{"formula": "Sc17Mo3TcO36", "sg": "P1", "case": "(101) surface", "xc": "DFT-r2SCAN", "surface energy γ [J/m^2]": 1.33}
{"formula": "Dy15AsO24(-311) surface", "sg": "P1", "xc": "DFT-r2SCAN", "surface energy γ [J/m^2]": 1.07}
{"formula": "K2InGaSeS3", "sg": "C2/c", "case": "(110) surface", "xc": "DFT-r2SCAN", "surface energy γ [J/m^2]": 0.38}
{"formula": "VMo7Ge4Si12(001) surface", "sg": "P4/mmm", "xc": "DFT-r2SCAN", "surface energy γ [J/m^2]": 1.36}
{"formula": "Be3GePN5(112) surface", "sg": "C2", "xc": "DFT-r2SCAN", "remark": "may be polar", "surface energy γ [J/m^2]": 2.87}
{"formula": "Na3Sr2CaIn3O9(11-1) surface", "sg": "C2", "xc": "DFT-r2SCAN", "surface energy γ [J/m^2]": 0.85}
{"formula": "Li12Ag12Cu10Se3I32", "sg": "P2", "case": "(001) surface", "xc": "r2SCAN+rVV10", "surface energy γ [J/m^2]": 0.07}
{"formula": "AcCuSb2(107) surface", "sg": "I4/mmm", "xc": "DFT-PBEsol", "surface energy γ [J/m^2]": 0.83}
{"formula": "theta-AlF3(201) surface", "xc": "DFT-r2SCAN", "surface energy γ [J/m^2]": 1.27}
{"formula": "V3Co2B4(010) surface", "sg": "Immm", "xc": "DFT-r2SCAN", "surface energy γ [J/m^2]": 3.24}
{"formula": "Rh5Bi8(101) surface", "sg": "P-1", "xc": "DFT-r2SCAN", "surface energy γ [J/m^2]": 0.67}
{"formula": "ZnFe3Ga28N32(10-10) surface", "sg": "P3m1", "xc": "DFT-PBEsol", "surface energy γ [J/m^2]": 1.61}
{"formula": "Ca5Si3(103) surface", "sg": "I4/mcm", "xc": "DFT-r2SCAN", "surface energy γ [J/m^2]": 0.92}
{"formula": "Ta3B2(301) surface", "sg": "P4/mbm", "xc": "DFT-r2SCAN", "surface energy γ [J/m^2]": 3.54}
{"formula": "Ba6RuSn2", "sg": "Fm-3m", "case": "(210) surface", "xc": "r2SCAN+rVV10", "remark": "perhaps lowered by a distortion", "surface energy γ [J/m^2]": 0.48}
{"formula": "CsAuTe(0001) surface", "sg": "R-3", "xc": "r2SCAN+rVV10", "surface energy γ [J/m^2]": 0.21}
{"formula": "ScAl3C3", "sg": "Pnma", "case": "(011) surface", "xc": "r2SCAN+rVV10", "surface energy γ [J/m^2]": 2.11}
{"formula": "LaCuSi(20-23) surface", "sg": "P63/mmc", "xc": "DFT-r2SCAN", "surface energy γ [J/m^2]": 1.21}
{"formula": "β-SiB3(301) surface", "xc": "DFT-r2SCAN", "remark": "may be polar", "surface energy γ [J/m^2]": 2.28}
{"formula": "MgTaAs2(21-30) surface", "sg": "P63/mmc", "xc": "DFT-r2SCAN", "surface energy γ [J/m^2]": 1.09}
{"formula": "Ag24OS7Br8(011) surface", "sg": "P-1", "xc": "DFT-r2SCAN", "remark": "perhaps lowered by a distortion", "surface energy γ [J/m^2]": 0.23}
{"formula": "TlV4Se4S4(201) surface", "sg": "Cm", "xc": "DFT-r2SCAN", "surface energy γ [J/m^2]": 0.22}
{"formula": "Sr16PbBi7PtSc7O48(001) surface", "sg": "P-1", "xc": "DFT-r2SCAN", "remark": "may be polar", "surface energy γ [J/m^2]": 1.14}
{"formula": "Ti2Ir2PtZn", "sg": "C2/m", "case": "(11-2) surface", "xc": "DFT-r2SCAN", "surface energy γ [J/m^2]": 1.95}
{"formula": "CuSc2AsS2", "sg": "R3m", "case": "(01-18) surface", "xc": "r2SCAN+rVV10", "surface energy γ [J/m^2]": 0.78}
{"formula": "VOsB4", "sg": "Pmma", "case": "(111) surface", "xc": "DFT-r2SCAN", "surface energy γ [J/m^2]": 3.15}
{"formula": "TaPd2(110) surface", "sg": "I4/mmm", "xc": "DFT-r2SCAN", "surface energy γ [J/m^2]": 2.01}
{"formula": "Cs8(N3)7(OH)", "sg": "Pmm2", "case": "(001)-oriented surface", "xc": "DFT-r2SCAN", "surface energy γ [J/m^2]": 0.19}
{"formula": "BaLaNiPaO6", "sg": "Pc", "case": "(112) surface", "xc": "r2SCAN+U", "surface energy γ [J/m^2]": 1.02}
{"formula": "Pb11GdSbTe17(100) surface", "sg": "P1", "xc": "r2SCAN+rVV10", "remark": "may be polar", "surface energy γ [J/m^2]": 0.40}
{"formula": "ordered Hf1.5Ti0.5N(013) surface", "sg": "Amm2", "xc": "DFT-r2SCAN", "surface energy γ [J/m^2]": 2.18}
{"formula": "Na2Cd", "sg": "P63/mmc", "case": "(10-10) surface", "xc": "r2SCAN+rVV10", "surface energy γ [J/m^2]": 0.19}